First-principles data

| Compound | Space group | System | Method | Remark | Result |
|---|---|---|---|---|---|
| tungsten(IV) selenide | - | Se knock-on, 2H polytype, coordinated by 3 W, 150-atom supercell, T = 0 K, r2SCAN+rVV10 lattice parameters, recoil direction about 3° from [10-10] and 65° from the direction to a bonded neighbor, impact parameter 1.5 Å with the W atom 3.9 Å ahead, single trajectory at a recoil energy of 51.4 eV | r²SCAN molecular dynamics | - | PKA kinetic energy at t = 62.08 fs 10.77 eV; PKA kinetic energy at t = 94.17 fs 3.45 eV; PKA kinetic energy at t = 140.08 fs 0.64 eV; PKA kinetic energy at t = 208.18 fs 0.20 eV; PKA kinetic energy at t = 308.52 fs 0.23 eV; PKA kinetic energy at t = 464.94 fs 0.16 eV |
| BN | F-43m | recoiling N atom, bonded to 4 B, 184-atom cell at 0 K, kicked about 3° off [111], 68° from pointing at a bonded neighbour, on a line that passes 0.2 Å from the B atom 4.7 Å ahead, one trajectory after a recoil of 32.6 eV | r²SCAN molecular dynamics | - | PKA kinetic energy at t = 25.94 fs 2.25 eV; PKA kinetic energy at t = 40.53 fs 0.13 eV; PKA kinetic energy at t = 59.74 fs 0.75 eV; PKA kinetic energy at t = 87.04 fs 0.04 eV; PKA kinetic energy at t = 130.66 fs 0.09 eV |
| aluminium arsenide | F-43m, #216 | As knock-on, PKA bonded to 4 Al, 144-atom supercell, T = 0 K, recoil about 3° off [111] and 68° from the direction to a bonded neighbor, impact parameter 2.1 Å with the Al atom 4.2 Å ahead, single trajectory at a PKA energy of 14.3 eV | r²SCAN molecular dynamics | - | PKA kinetic energy at t = 60.31 fs 3.19 eV; PKA kinetic energy at t = 91.44 fs 1.88 eV; PKA kinetic energy at t = 135.26 fs 1.00 eV; PKA kinetic energy at t = 203.44 fs 0.31 eV; PKA kinetic energy at t = 300.83 fs 0.51 eV; PKA kinetic energy at t = 451.79 fs 0.36 eV |
| GaSb | F-43m | recoiling Ga atom, bonded to 4 Sb, 144-atom cell at 0 K, kicked along [-1 -0.72 0.65], 11° from pointing at a bonded neighbour, on a line that passes 0.5 Å from the Sb atom 2.6 Å ahead, one trajectory after a recoil of 15.7 eV | r²SCAN molecular dynamics | the pseudopotentials are a few % off in the closest collision | PKA kinetic energy at t = 651.74 fs 0.19 eV |
| indium monophosphide | F-43m, #216 | In knock-on, PKA bonded to 4 P, 144-atom supercell, T = 0 K, recoil about 3° off [-1-1-1] and 68° from the direction to a bonded neighbor, impact parameter 2.2 Å with the P atom 4.4 Å ahead, single trajectory at a PKA energy of 10.9 eV | r²SCAN molecular dynamics | may be off, as a trajectory didn't conserve energy well | PKA kinetic energy at t = 75.08 fs 3.49 eV; PKA kinetic energy at t = 110.77 fs 1.37 eV; PKA kinetic energy at t = 168.17 fs 0.46 eV; PKA kinetic energy at t = 251.65 fs 0.04 eV; PKA kinetic energy at t = 371.65 fs 0.04 eV; PKA kinetic energy at t = 559.49 fs 0.11 eV |